α-quartz SiO2(10-10) with 7.6 vicinal silanols per nm², reaction O-H* + SiMe3(NMe2) → O-SiMe3* + HNMe2 (first ligand exchange), 1.31 nm² cell by RPBE//r2SCAN+rVV10 (remark: r2SCAN+rVV10 missed its lab check on barriers; a barrierless path may exist; a higher saddle may lie on the way; a lower path may exist; other bonds change too; the saddle covers only a later part of the step) => barrier for the back reaction of the adsorbed products 1.92 eV, overall kinetic barrier for reaction and desorption (largest cumulative climb between any state and a later one) 1.43 eV
clean Si(001)-(2×1) modelled with a four-dimer supercell, reaction Si2H6(g) → SiH3* + SiH3* (dissociative adsorption; the two halves go to facing atoms of two dimer rows) at whichever two nearby dimer atoms give the lowest path (bare Si and bare Si), 1.18 nm² simulation cell by RPBE//r2SCAN+rVV10 (remark: r2SCAN+rVV10 missed its lab check on barriers; a spin crossing wasn't calculated; a state with two lone dangling bonds may have a lower, spin-polarized form; its electronic state is in doubt) => reverse barrier 1.95 eV